{"compound": "NbRbO3", "space_group": "P4mm, no. 99", "method": "r2SCAN with independent particles and HSE06's gap, where absorption reaches 1 per μm", "remark": "by direct transitions alone, 0.88 eV above the indirect gap", "photon energy at which the absorption coefficient reaches 1 μm⁻¹ [eV]": 3.74}
{"compound": "MoSc2C2N", "space_group": "P63/mmc, no. 194", "method": "r2SCAN", "elastic shear modulus [GPa]": 119, "Young's modulus (Y) [GPa]": 307}
{"compound": "Bi2In2RbCs5As2 (201)", "space_group": "C2/m, no. 12", "method": "r2SCAN+rVV10", "surface energy γ [J m⁻²]": 0.26}
{"compound": "WMg2BaN4", "space_group": "P3121, no. 152", "system": "temperature: 300", "method": "Boltzmann equation in PET-MAD, on a structure that the potential relaxed and DFT didn't", "ratio of coherences' conductivity κ_C to total lattice thermal conductivity at 300 K (Boltzmann equation, machine-learned force field) [%]": 3.20, "four-phonon scattering fraction for heat-carrying phonons at 300 K (BTE, MLIP) [%]": 2.2, "cutoff MFP giving half of the total lattice thermal conductivity at 300 K by the BTE with a machine-learned force field [nm]": 112.3, "lattice contribution to the a-axis thermal conductivity at 300 K (MLFF + BTE) [W/mK]": 8.10, "lattice thermal conductivity κ_b at 300 K from BTE calculations with an ML potential [W/mK]": 8.10, "phonon thermal conductivity along the c axis at 300 K from the BTE with an ML potential [W/mK]": 8.66}
{"compound": "BeZnS2", "space_group": "R3m, no. 160", "method": "HSE06", "largest principal value of the lattice thermal conductivity tensor at 300 K (HSE06, phonon BTE) [W/mK]": 27.92}
{"compound": "Pd3TeO6", "space_group": "C2/m, no. 12", "method": "HSE06", "theoretical band-gap energy [eV]": 1.69}
{"compound": "BeYSiN3", "space_group": "Cc, no. 9", "method": "r2SCAN", "formation energy from the elements [eV/atom]": -1.50}
{"compound": "InAu6Y2", "space_group": "I4/mmm, no. 139", "method": "r2SCAN", "cell volume per atom [Å3/atom]": 20.4}